First-principles data

[rMGGAC] 1T-SnS₂, Bi replacing Sn, 1 out of 9: calculated E_gap (HOMO-LUMO) = 0.000 eV
[r2SCAN] Hf₂TaRh₃Zn₆ in Cmm2: V/N = 15.4 Å^3/atom